Simulation summary

one W atom on free-standing monolayer h-BN with a single B vacancy, at 2% biaxial tension by RPBE on r2SCAN+rVV10 geometries (remark: the same calculation in r2SCAN+rVV10 missed its lab check) → binding energy (at its deepest site, against the free atom, positive if bound) 9.72 eV, energy relative to the free atom (at the transition state for passing through) -8.50 eV, energy relative to an adatom on the pristine sheet (at its deepest site) -9.82 eV, energy relative to an adatom on the pristine sheet (at the transition state for passing through) -8.59 eV
one Ir atom on free-standing monolayer 1H-WS2 with two neighbouring S vacancies in the upper face by r2SCAN+rVV10 (remark: this method missed its lab check) → binding energy (at its deepest site, against the free atom, positive if bound) 5.79 eV, energy relative to bulk Ir (at its deepest site) 1.80 eV, energy relative to an adatom on the pristine sheet (at its deepest site) -2.98 eV
single Sb atom on freestanding 1T-HfSe2 monolayer with two Se vacancies at nearest sites on opposite faces by rev-vdW-DF2 on r2SCAN+rVV10 geometries (remark: the same calculation in r2SCAN+rVV10 missed its lab check; may not be converged; the empty opening is metastable) → binding energy (at its deepest site, against the free atom, positive if bound) 4.26 eV, energy relative to the free atom (at the transition state for passing through) -2.87 eV, energy relative to an adatom on the pristine sheet (at its deepest site) -3.47 eV, energy relative to an adatom on the pristine sheet (at the transition state for passing through) -2.08 eV
molybdenum (Mo) (Im-3m, #229), pair of carbon interstitials, supercell, N_sites = 108 by RPBE on rescaled r2SCAN geometries (remark: not checked against measurements; the interaction reaches far, so further shells and periodic images may matter) → binding energy (of the most stable configuration found, positive if they attract) 0.326 eV
single K adatom on suspended graphene containing a H-passivated divacancy, one H on each of its 4 edge atoms by HSE06+rVV10 on r2SCAN+rVV10 geometries (remark: the same calculation in r2SCAN+rVV10 missed its lab check) → binding energy (at its deepest site, against the free atom, positive if bound) 1.46 eV, energy relative to the free atom (at the transition state for passing through) 3.36 eV, energy relative to an adatom on the pristine sheet (at its deepest site) -0.12 eV, energy relative to an adatom on the pristine sheet (at the transition state for passing through) 4.69 eV
Fe single atom on pristine GaSe monolayer, free-standing by r2SCAN+rVV10 (remark: this method missed its lab check) → binding energy (at its deepest site, against the free atom, positive if bound) 2.92 eV, energy relative to the free atom (at the transition state for passing through) -0.68 eV, energy relative to bulk Fe (at its deepest site) 1.96 eV, energy relative to bulk Fe (at the transition state for passing through) 4.20 eV
one Bi atom on free-standing monolayer 1H-WSe2 with two neighbouring empty Se columns by rev-vdW-DF2 on r2SCAN+rVV10 geometries (remark: the same calculation in r2SCAN+rVV10 missed its lab check) → binding energy (at its deepest site, against the free atom, positive if bound) 2.93 eV, energy relative to the free atom (at the transition state for passing through) -0.50 eV, energy relative to an adatom on the pristine sheet (at its deepest site) -2.60 eV, energy relative to an adatom on the pristine sheet (at the transition state for passing through) -0.17 eV
copper dialuminide (CuAl2) (I4/mcm, #140), Ti_Al + F_i defect complex, θ phase structure, 96-site supercell, 3.93 Å apart, sharing 1 host neighbour, F beside 2 Al by PBEsol on rescaled r2SCAN geometries (remark: not checked against measurements; the interaction reaches far, so further shells and periodic images may matter) → binding energy (positive if they attract) 0.166 eV
single Re atom on freestanding monolayer h-BN with a tetravacancy (one B and its three nearest neighbours missing) by rev-vdW-DF2 on r2SCAN+rVV10 geometries (remark: the same calculation in r2SCAN+rVV10 missed its lab check; a second code binds it more weakly) → binding energy (at its deepest site, against the free atom, positive if bound) 3.52 eV
one Ni atom on free-standing monolayer 1T-HfSe2 with one Se vacancy in the upper face by r2SCAN+rVV10 (remark: this method missed its lab check) → binding energy (at its deepest site, against the free atom, positive if bound) 4.63 eV, energy relative to the free atom (at the transition state for passing through) -3.34 eV, energy relative to bulk Ni (at its deepest site) 0.22 eV, energy relative to bulk Ni (at the transition state for passing through) 1.51 eV, energy relative to an adatom on the pristine sheet (at its deepest site) -0.62 eV, energy relative to an adatom on the pristine sheet (at the transition state for passing through) 0.66 eV
one Sr atom on suspended single-layer 1H-WS2 containing one W vacancy by HSE06+rVV10 on r2SCAN+rVV10 geometries (remark: the same calculation in r2SCAN+rVV10 missed its lab check) → binding energy (at its deepest site, against the free atom, positive if bound) 5.05 eV, energy relative to the free atom (at the transition state for passing through) -3.95 eV, energy relative to an adatom on the pristine sheet (at its deepest site) -4.01 eV, energy relative to an adatom on the pristine sheet (at the transition state for passing through) -2.91 eV
copper (Cu) (Fm-3m, #225), Ru_Cu + B_i defect complex, 108-site cell, d_pair = 1.91 Å, 4 host neighbors in common, CN(B–Cu) = 5 by r2SCAN (remark: not checked against measurements; the lone B has another site of nearly the same energy) → binding energy (positive if they attract) 0.862 eV
lone molybdenum atom on a free-standing one-layer 1H-MoSe2 membrane with a small pore of two neighbouring missing Se columns by r2SCAN+rVV10 (remark: this method missed its lab check) → binding energy (at its deepest site, against the free atom, positive if bound) 4.83 eV, energy relative to the free atom (at the transition state for passing through) -3.91 eV, energy relative to bulk Mo (at its deepest site) 1.16 eV, energy relative to bulk Mo (at the transition state for passing through) 2.08 eV, energy relative to an adatom on the pristine sheet (at its deepest site) -3.86 eV, energy relative to an adatom on the pristine sheet (at the transition state for passing through) -2.94 eV
lone copper atom on a free-standing one-layer 1H-WSe2 membrane with a small pore of two neighbouring missing Se columns by RPBE on r2SCAN+rVV10 geometries (remark: the same calculation in r2SCAN+rVV10 missed its lab check) → binding energy (at its deepest site, against the free atom, positive if bound) 2.32 eV, energy relative to the free atom (at the transition state for passing through) -0.77 eV, energy relative to an adatom on the pristine sheet (at its deepest site) -1.88 eV, energy relative to an adatom on the pristine sheet (at the transition state for passing through) -0.32 eV
Rh adatom on a free-standing 1H-MoS2 monolayer with a V_S2 column vacancy (top and bottom S of the same column missing) by RPBE on r2SCAN+rVV10 geometries (remark: the same calculation in r2SCAN+rVV10 missed its lab check) → binding energy (at its deepest site, against the free atom, positive if bound) 3.82 eV, energy relative to the free atom (at the transition state for passing through) -0.72 eV, energy relative to an adatom on the pristine sheet (at its deepest site) -1.46 eV, energy relative to an adatom on the pristine sheet (at the transition state for passing through) 1.63 eV
one Cu atom on free-standing monolayer 1T-HfSe2 with two Se vacancies, one in each face and as close as they can be by rev-vdW-DF2 on r2SCAN+rVV10 geometries (remark: the same calculation in r2SCAN+rVV10 missed its lab check; the empty opening is metastable) → binding energy (at its deepest site, against the free atom, positive if bound) 3.54 eV, energy relative to the free atom (at the transition state for passing through) -3.03 eV, energy relative to an adatom on the pristine sheet (at its deepest site) -1.01 eV, energy relative to an adatom on the pristine sheet (at the transition state for passing through) -0.49 eV
single Y atom on free-standing graphene with a C monovacancy by RPBE on r2SCAN+rVV10 geometries (remark: the same calculation in r2SCAN+rVV10 missed its lab check) → binding energy (at its deepest site, against the free atom, positive if bound) 5.68 eV, energy relative to the free atom (at the transition state for passing through) -0.54 eV, energy relative to an adatom on the pristine sheet (at its deepest site) -4.73 eV, energy relative to an adatom on the pristine sheet (at the transition state for passing through) 0.41 eV
single Fe atom on freestanding monolayer h-BN with a tetravacancy (one B and its three nearest neighbours missing) by rev-vdW-DF2 on r2SCAN+rVV10 geometries (remark: the same calculation in r2SCAN+rVV10 missed its lab check) → binding energy (at its deepest site, against the free atom, positive if bound) 2.81 eV, energy relative to an adatom on the pristine sheet (at its deepest site) -2.52 eV
single iridium adatom on suspended monolayer WSe2 (1H polytype) without defects by rev-vdW-DF2 on r2SCAN+rVV10 geometries (remark: the same calculation in r2SCAN+rVV10 missed its lab check) → binding energy (at its deepest site, against the free atom, positive if bound) 2.94 eV, energy relative to the free atom (at the transition state for passing through) -1.47 eV
one K atom on a substrate-free 1H-MoSe2 single layer with an isolated Se vacancy in the upper atomic plane of Se by HSE06+rVV10 on r2SCAN+rVV10 geometries (remark: the same calculation in r2SCAN+rVV10 missed its lab check) → binding energy (at its deepest site, against the free atom, positive if bound) 2.89 eV, energy relative to the free atom (at the transition state for passing through) 4.62 eV, energy relative to an adatom on the pristine sheet (at its deepest site) -1.31 eV, energy relative to an adatom on the pristine sheet (at the transition state for passing through) 6.20 eV
isolated Mn atom on unsupported graphene with a divacancy whose rim has 4 C sites occupied by N by HSE06+rVV10 on r2SCAN+rVV10 geometries (remark: the same calculation in r2SCAN+rVV10 missed its lab check) → binding energy (at its deepest site, against the free atom, positive if bound) 5.95 eV, energy relative to an adatom on the pristine sheet (at its deepest site) -5.92 eV
lone chromium atom on a free-standing one-layer 1H-WS2 membrane with a small pore of two neighbouring missing S columns by HSE06+rVV10 on r2SCAN+rVV10 geometries (remark: the same calculation in r2SCAN+rVV10 missed its lab check) → binding energy (at its deepest site, against the free atom, positive if bound) 2.94 eV, energy relative to an adatom on the pristine sheet (at its deepest site) -2.11 eV
lone tin atom on a free-standing one-layer 1H-WS2 membrane with a small pore of two neighbouring missing S columns by rev-vdW-DF2 on r2SCAN+rVV10 geometries (remark: the same calculation in r2SCAN+rVV10 missed its lab check; a lower state that displaces an atom of the sheet isn't counted) → binding energy (at its deepest site, against the free atom, positive if bound) 3.34 eV, energy relative to an adatom on the pristine sheet (at its deepest site) -2.31 eV
one W atom on free-standing monolayer 1H-MoS2 with a vacancy of one Mo and all its six S neighbours by RPBE on r2SCAN+rVV10 geometries (remark: the same calculation in r2SCAN+rVV10 missed its lab check; includes a lasting relaxation of the sheet; the empty opening is metastable; a lower state that displaces an atom of the sheet isn't counted) → binding energy (at its deepest site, against the free atom, positive if bound) 8.29 eV, energy relative to an adatom on the pristine sheet (at its deepest site) -6.98 eV